With HSE06 + transition-state theory with a kT/h prefactor, we obtain for an O vacancy near the interface of amorphous SiO2 on amorphous InGaZnO4 (model 2) (6.4 Å into the amorphous InGaZnO4 from interface 2, total charge +2, reaction: H in the O vacancy + H on a nearby anion → the vacancy + H2) (remark: one path at one site in one model; not checked against measurements) a decadic logarithm of the forward rate constant in 1/s, corrected for zero-point energy, at 125 °C of -2.6, a decadic logarithm of the forward rate constant in 1/s, corrected for zero-point energy, at 400 °C of 3.9, a base-10 logarithm of the reverse rate constant (s⁻¹) including zero-point energy at 125 °C of 8.2 and a base-10 logarithm of the reverse rate constant (s⁻¹) including zero-point energy at 400 °C of 10.4.
With LC-ωPBE + transition-state theory with a kT/h prefactor, we obtain for a Ga dangling bond back-bonded to three N atoms near the Al2O3/Al0.25Ga0.75N(0001) interface (0.9 Å into the Al0.25Ga0.75N from interface 1, the Ga face, (0001), of Al0.25Ga0.75N against Al2O3, total charge 0, reaction: Ga• + H2 → Ga-H + H) (remark: one path at one site in one model; not checked against measurements) a decadic logarithm of the forward rate constant in 1/s, corrected for zero-point energy, at 125 °C of 7.5 and a decadic logarithm of the forward rate constant in 1/s, corrected for zero-point energy, at 400 °C of 10.0.
With RPBE + transition-state theory with a kT/h prefactor, we obtain for a threefold-coordinated Si with two C and one N neighbours and an unpaired dangling bond, near the nitrided SiO2/4H-SiC(11-20) interface (0.6 Å into the 4H-SiC from interface 1, total charge 0, reaction: Si-H + HCl → Si-Cl + H2) (remark: one path at one site in one model; not checked against measurements) a decadic logarithm of the forward rate constant in 1/s, corrected for zero-point energy, at 125 °C of 7.2, a decadic logarithm of the forward rate constant in 1/s, corrected for zero-point energy, at 400 °C of 9.8, a base-10 logarithm of the reverse rate constant (s⁻¹) including zero-point energy at 125 °C of -6.6 and a base-10 logarithm of the reverse rate constant (s⁻¹) including zero-point energy at 400 °C of 1.6.
With RPBE + transition-state theory with a kT/h prefactor, we obtain for an O vacancy near the interface of amorphous SiO2 on single-layer MoS2 (2.5 Å into the amorphous SiO2 from interface 1, total charge 0, reaction: Si-Si + H2O → Si-OH + H-Si) (remark: one path at one site in one model; the reactants have a lower arrangement; not checked against measurements) a decadic logarithm of the forward rate constant in 1/s, corrected for zero-point energy, at 125 °C of 0.8 and a decadic logarithm of the forward rate constant in 1/s, corrected for zero-point energy, at 400 °C of 6.0.